Calculated properties

| Crystal | Symmetry | Case | Functional | Bulk modulus [GPa] | measured |
|---|---|---|---|---|---|
| Ga4InAlP6 | P3m1, no. 156 | 1:1 superlattice | GFN1-xTB (tight binding) | 71 | - |
| CsCl-type potassium chloride | - | - | RPBE | 15 | bulk modulus 28.7 GPa (B2, high-pressure phase, extrapolated to zero pressure, static compression) |
| Zn2HgCdS2Se2 | P3m1, no. 156 | 1:1 superlattice | PET-OMAD-S (machine-learned potential) | 60 | - |
| Ag5CuInSn | Pm | 2 + 2 superlattice | PET-MAD-S 1.6 (machine-learned potential) | 82 | - |
| SnGe3Te2Se2 | Cm, no. 8 | 4:4 superlattice | PET-OMat-S (machine-learned potential) | 29 | - |
| diamond-cubic germanium | Fd-3m, no. 227 | - | LDA | 68 | bulk modulus 77 GPa (experimental reference value) |
| NbZrHfN3 | P3m1, no. 156 | - | PET-OMat-S (machine-learned potential) | 255 | - |
| Zr2Sn2S4SeTe3 | Pm | 2 + 2 superlattice | SevenNet-0 (machine-learned potential) | 23 | - |
| CdMgO2 | P-4m2, no. 115 | - | MACE-MPA-0 (machine-learned potential) | 96 | - |
| CoZrHfP | P-1, no. 2 | 2:2 superlattice | MACE-MPA-0 (machine-learned potential) | 138 | - |
| NbTaC2 | P-3m1, no. 164 | - | SevenNet-0 (machine-learned potential) | 307 | - |